First-principles data

When TaNiP8 [P-31c] is calculated with HSE06, the calculated band gap with spin-orbit coupling is 0.00 eV. We ran r²SCAN on Hf$_4$Ni$_2$S [C2/m, #12] and found that its calculated band gap with spin-orbit coupling is 0.00 eV. We ran HSE06 on SrPtP$_2$ [P2/m, #10] and found that its calculated band gap with spin-orbit coupling is 0.00 eV. We ran r²SCAN on Ti$_4$Sn$_2$N [Pbam, #55] and found that its calculated band gap with spin-orbit coupling is 0.00 eV. We ran r²SCAN on Ti$_3$IrPtIn$_3$ [P-6, #174] and found that its calculated band gap with spin-orbit coupling is 0.00 eV. When Ba4CuNb3O12 [Im-3m] is calculated with HSE06, the calculated band gap with spin-orbit coupling is 1.19 eV. When Y$_6$GeTe$_2$Se$_3$ [C2/m, #12] is calculated with HSE06, the calculated band gap with spin-orbit coupling is 0.00 eV. We ran r²SCAN on Ta$_2$MnSi$_3$ [P6$_3$/mmc, #194] and found that its calculated band gap with spin-orbit coupling is 0.00 eV. We ran HSE06 on Ac$_2$SeCl$_2$ [R-3m, #166] and found that its calculated band gap with spin-orbit coupling is 0.00 eV. When La$_3$Bi$_2$Te [Immm, #71] is calculated with r2SCAN+rVV10, the calculated band gap with spin-orbit coupling is 0.00 eV. We ran r²SCAN on ScWFe4 [F-43m] and found that its calculated band gap with spin-orbit coupling is 0.00 eV. We ran r²SCAN on Ta$_2$Pd$_8$Ga [Immm, #71] and found that its calculated band gap with spin-orbit coupling is 0.00 eV. When PdPt$_3$Ge$_4$ [Pm, #6] is calculated with r²SCAN, the calculated band gap with spin-orbit coupling is 0.00 eV. We ran HSE06 on Ca6AuN3 [#11] and found that its calculated band gap with spin-orbit coupling is 0.00 eV. When CrIrO4 [P2/c] is calculated with r2SCAN+U, the calculated band gap with spin-orbit coupling is 0.00 eV. When Hf$_2$TaFe [P4/mmm, #123] is calculated with r²SCAN, the calculated band gap with spin-orbit coupling is 0.00 eV.